Ca2Ir3PtSi4 in C222, Al substituting for Si (site 2 of 3), 1 in 12 | SCAN+rVV10 | DOS within ~0.4 eV of E_F: 0.424 states/eV per atom
Hf6Zn7 in R-3m | r2SCAN+rVV10 (remark: doubtful: it includes the strain energy of another functional's geometry) | enthalpy of formation: -0.2 eV per atom
Chevrel-phase Mo3Te4 | HSE12s (remark: doubtful) | calculated E_LUMO − E_HOMO: 0.112 eV
α-diplatinum silicide, Ca_Pt center, 1 in 16 | r2SCAN+SOC | substitution energy: 1.9 eV
BSiGeAs in P-4 | DFT-PBEsol | DOS within ~0.4 eV of E_F: 0.060 states/eV per atom
Fe6Co in I4/mmm, (110) face, 7.9 Å film | DFT-PBEsol | work function φ: 5.0 eV
CaLa2CSn in P2/m, In substituting for Sn, 1 in 6 | r2SCAN+SOC (remark: doubtful: it includes the strain energy of another functional's geometry) | substitution energy: 1.1 eV
ScInAl in P-6m2, (11-20) face, 13.9 Å film | WC (remark: doubtful: it includes the strain energy of another functional's geometry) | surface energy: 1.0 J/m2
UH2O4 in Cmce, N_O center (2-fold site), 1 in 24 | DFT (r2SCAN) | M_tot per cell: 1 Bohr magnetons | highest spin magnetic moment among all atomic sites: 0.408 Bohr magnetons
Mg2Cd3S5 in I-4m2, (100) face, 6.1 Å film | WC | E_vac − E_CBM: 3.6 eV
NpPd2Ge2 in I4/mmm | mBEEF | magnetic moment: 0.8 μB/atom
TiWNiCu in P4mm | hybrid DFT (HSE06) (remark: doubtful) | enthalpy of formation: 0.1 eV per atom
HfCoSi2 in Cmcm, (001) surface, 7.8 Å film | AM05 | work function φ: 4.2 eV
MoAl5 in P6322, W substituting for Mo, 1 in 6 | rVV10 | DOS within ~0.4 eV of E_F: 0.197 states/eV per atom
Gd2CuO4 (gadolinium cuprate) in Cmce, V_Gd⁰ center, 28-atom cell | DFT-PBEsol | mean outward displacement of first-shell atoms from the defect site: 0.156 Å | maximum atomic displacement in the host lattice: 0.369 Å
Cs2AgPbCl6 in Fm-3m | DFT-PBEsol | cell volume per atom: 30 Å3/atom